Within derived from AMSET without the carriers' screening of phonons (r²SCAN's bands fitted to HSE06's, with spin-orbit coupling), and from the phonons' Boltzmann equation (r²SCAN+rVV10), Cu2MgSnTe4 in I-42m, No. 121 is found to have a peak figure of merit with holes at 900 K for the lattice scaled from 300 K of 1.228.